Calculated properties

| formula | method | remark | activation energy for adatom hopping along the easiest direction [eV] | adatom–surface atom exchange barrier, E$_{ex}$ [eV] |
|---|---|---|---|---|
| Ir monomer on Nb(100) | r2SCAN+rVV10 | this method missed its lab check on barriers | 2.143 | 1.464 |